First-principles data

CaPd$_2$Ge$_2$ [#139], Hf$_{\mathrm{Ca}}$, 1 out of 5 / PET-OMAD-S (machine-learned potential) / substitutional energy: 1.3 eV
ordered Hf$_{0.5}$Ti$_{0.5}$Se$_2$ [#7], (010) face, thickness t = 12.9 Å / PBEsol / computed min. direct gap: 0.657 eV
niobium monoxide [#221] / PBEsol / lattice parameter a: 4.191 Å; vs expt.: a = 4.211 Å (cubic)
ordered In$_{0.5}$Al$_{0.5}$As$_{0.5}$Sb$_{0.5}$ [#160], (11$\bar{2}$0) face, thickness t = 6.6 Å / SCAN / ionization potential (IP): 5.1 eV